formula  space group  case  functional  result
ZrRuSb  F-43m  (110) surface, 11.1 Å film  PBEsol  surface energy per unit area 1.55 J/m^2
trigonal Mo2VTiN4  P3m1  (11-20) surface, slab thickness = 7.0 Å  HSEsol+SOC  theoretical band gap 0.00 eV
pyrite-type RuO2  -  Pd(Ru), 1 out of 8  r²SCAN+SOC  substitution energy E_sub 1.80 eV
hexagonal Th7Te12  P-6  neutral C(i), supercell size: 38 atoms  HSEsol  density of states within about 0.4 eV of the Fermi energy 0.175 states/eV per atom
orthorhombic Cd2MgSe3  Imm2  -  PBEsol  V/N 27.5 Å^3/atom
LaHf2Ir2  I4/mmm  (100) surface, 6.7 Å film  r2SCAN  mean nearest-neighbour distance 2.724 angstrom; slab thickness d between the centres of the outermost atoms 4.461 angstrom; shortest interatomic distance 2.523 angstrom
Ir2CoZn  Cm  Au substituting for Zn, 1 in 9  r2SCAN  density of states within about 0.4 eV of the Fermi energy 0.732 states/eV per atom; degree of spin polarisation around EF -35.40 %; total spin magnetic moment of the cell 26.25 μ_B; max. atomic spin moment ms 2.145 μ_B
orthorhombic RuB2  -  S(B), 1 out of 16  PBEsol  density of states within about 0.4 eV of the Fermi energy 0.280 states/eV per atom